1. InZnCdLiS<sub>4</sub> (P2/m): HSE06+D3 total magnetic moment per atom 0.0 μ_B/atom
2. HfInLiS<sub>4</sub> (P4<sub>1</sub>22): DFT-HSE06 theoretical direct gap E<sub>g</sub>^dir 2.55 eV
3. In<sub>7</sub>ScO<sub>12</sub> (R3): DFT-r2SCAN average volume per atom 13 Å³/atom
4. Zr<sub>24</sub>K<sub>11</sub>N<sub>36</sub> (P-31m): DFT-r2SCAN average volume per atom 14 Å³/atom
5. CaTl<sub>2</sub>S<sub>4</sub> (R-3m), (0001) surface: r2SCAN+rVV10 valence band maximum below the vacuum level 6.2 eV
6. Ca<sub>3</sub>(PO<sub>4</sub>)<sub>2</sub> (TCP) (R-3), (01-15) surface: DFT-r2SCAN surface energy γ 0.8 J m-2
7. LiZnAsS4 (I-4): DFT-r2SCAN ρ 2.93 g cm⁻³, E<sub>compound</sub> − E<sub>competing</sub> phases 42 meV atom⁻¹, crystal binding energy relative to isolated atoms 3.16 eV per atom
8. Cs6NbSb3 (P21/m): r2SCAN+rVV10 theoretical bandgap energy 0.7 eV
9. TaSbO5 (C2): DFT-HSE06 theoretical bandgap energy 4.3 eV
10. CdIrNaH<sub>6</sub> (F-43m): DFT-r2SCAN formation energy -0.1 eV per atom
11. CdSiP<sub>2</sub> (cadmium silicon diphosphide) (Pna2<sub>1</sub>): r2SCAN+rVV10 ρ 3.99 g cm⁻³, E<sub>compound</sub> − E<sub>competing</sub> phases -118 meV atom⁻¹, crystal binding energy relative to isolated atoms 3.59 eV per atom; vs measured: CdSiP2 (chalcopyrite, I-42d): density = 4 g/cm³
12. Na3LiMo6Se8 (P-1), (100) surface: DFT-r2SCAN surface energy γ 0.4 J m-2
13. Al<sub>2</sub>Pd<sub>4</sub>BaSi<sub>2</sub> (P4/mmm), (201) surface: DFT-r2SCAN electron work function 3.6 eV
14. ZrSiTe (zirconium silicon telluride) (P4/nmm): DFT-r2SCAN theoretical bandgap energy 0.0 eV
15. Ag<sub>3</sub>SiH<sub>2</sub>I<sub>3</sub> (P2<sub>1</sub>/m): DFT-r2SCAN average volume per atom 28 Å³/atom
16. V<sub>3</sub>Sr<sub>5</sub>O<sub>13</sub> (P-6): r2SCAN+U theoretical direct gap E<sub>g</sub>^dir 2.53 eV